Calculated properties

We ran r²SCAN on CuLaS2 [Pa-3] and found that its E_f is -1.59 eV/atom.
When AlFeO8Ta2 [P2/m] is calculated with r2SCAN+U, the E_f is -2.90 eV/atom.
When CuHfRbS3 [Cmcm] is calculated with r²SCAN, the E_f is -1.48 eV/atom.
When BaMnFe3O7 [P21] is calculated with r2SCAN+U, the E_f is -2.04 eV/atom.
When Sc2ClF5 [P2/m] is calculated with r2SCAN+rVV10, the E_f is -3.95 eV/atom.
We ran HSE06 on MgWO4 [P63mc] and found that its E_f is -2.44 eV/atom. Measurements on MgWO4 (P2/c) find a formation enthalpy of -366.3 kcal/mol (298 K).
When BaMgCl4 [I41/a] is calculated with r2SCAN+rVV10, the E_f is -2.59 eV/atom.
We ran r2SCAN+rVV10 on FrSbSr [P4/nmm] and found that its E_f is -0.97 eV/atom.
When Al2N2O2Si [P2/m] is calculated with r²SCAN, the E_f is -2.21 eV/atom.
When Sc2HfFe6 [Imma] is calculated with r²SCAN, the E_f is -0.21 eV/atom.
When Cu2SiH2S4 [C2] is calculated with HSEsol, the E_f is -0.45 eV/atom.
When ClLiO2Pb2 [Cmc21] is calculated with r2SCAN+rVV10, the E_f is -1.52 eV/atom.
When ClCu2O2 [P21/m] is calculated with r²SCAN, the E_f is -0.62 eV/atom.
When Au2BrCl [I41md] is calculated with r2SCAN+rVV10, the E_f is -0.20 eV/atom.
When CuP4Rh3Sr2 [P-4m2] is calculated with r²SCAN, the E_f is -0.92 eV/atom.
When Mg3Se2Te [Imm2] is calculated with r2SCAN+rVV10, the E_f is -1.30 eV/atom.
When CsPt4Sb2 [I4/mmm] is calculated with r2SCAN+rVV10, the E_f is -0.09 eV/atom.
When Mo5Si2N8 [R3m] is calculated with PBE, the E_f is -0.57 eV/atom.
When B5Ca2Os3 [C2] is calculated with PBE, the E_f is -0.36 eV/atom.
We ran r²SCAN on Ca2MnFeSn2 [P4/nmm] and found that its E_f is -0.41 eV/atom.
We ran r2SCAN+U on rutile manganese(II) fluoride and found that its E_f is -2.95 eV/atom. Measurements on it find a formation enthalpy of -189 kcal/mol (298 K).
We ran r2SCAN+rVV10 on KCaCl3 [R3c] and found that its E_f is -2.61 eV/atom. Experiment gives KCaCl3 (orthorhombic, Pnma) a formation enthalpy of -1244.3 kJ/mol (298 K).
We ran r2SCAN+rVV10 on Bi3NiRb [P63/mmc] and found that its E_f is -0.13 eV/atom.
When As2CsFeNa2 [C2/m] is calculated with r²SCAN, the E_f is -0.37 eV/atom.
We ran r²SCAN on F6Na3Yb [P21/c] and found that its E_f is -3.40 eV/atom.
When FeN2Re [P63/mmc] is calculated with r²SCAN, the E_f is 0.14 eV/atom.
When LiAuI4 [P21/c] is calculated with optB86b-vdW, the E_f is -0.41 eV/atom.
When F3SrTl [P21/m] is calculated with r²SCAN, the E_f is -3.24 eV/atom.
When KMg2N2 [C2/m] is calculated with r²SCAN, the E_f is -0.32 eV/atom.
We ran r²SCAN on HMnN3Sr3 [P63/m] and found that its E_f is -0.90 eV/atom.
When SeZr [P63/mmc] (no spin) is calculated with r²SCAN, the E_f is -1.30 eV/atom.
When As4Ca2Ni3 [P4mm] is calculated with r²SCAN, the E_f is -0.74 eV/atom.